crystal; system; method; remark; core-level C 1s binding-energy shift relative to C bonded to 3 H and N in gaseous Hf(NEtMe)4, a mean over 4 such atoms [eV]; initial-state contribution to the C 1s core-level binding-energy shift relative to C bonded to 3 H and N in gaseous Hf(NEtMe)4, averaged over 4 such atoms [eV]; C 1s CLS final-state contribution (ref. C bonded to 3 H and N, gaseous Hf(NEtMe)4, mean over 4 such atoms) [eV]
(101)-oriented α-cristobalite SiO₂ with a single-silanol surface concentration of 4.9 × 10¹⁴ cm⁻²; "C atom (in C6H17HfN2; bonded to 3 H and N; 3.2 Å above the adsorbate-free surface's top heavy atom) of the adsorbed product of the step O-Hf(NEtMe)3* + H2 → O-HfH(NEtMe)2* + HNEtMe (earlier: Hf(NEtMe)4 binds at O-H and loses NEtMe as HNEtMe), at a coverage of 0.61/nm²"; r2SCAN ΔSCF on r2SCAN+rVV10 geometries; "not checked against measurements; the product may have lower forms"; 0.40; 0.78; -0.38